Computed values

Within r2SCAN on HSE06 geometries, Al on In's site next to N on O's site in bixbyite In2O3 (Ia-3) (charge +2, spin 1/2, on the In site with 6 O at a mean 2.19 Å, about C1 symmetry, nucleus: In with 5 O at 2.10 to 2.17 Å, 3.04 Å from the atom with the most spin) (remark: the isotropic part lacks core polarization) is found to have an isotropic hyperfine coupling constant a_iso for ¹¹⁵In of -23.6 MHz and an axial component of the ¹¹⁵In hyperfine tensor, (A∥ − a_iso)/2 of 4.10 MHz.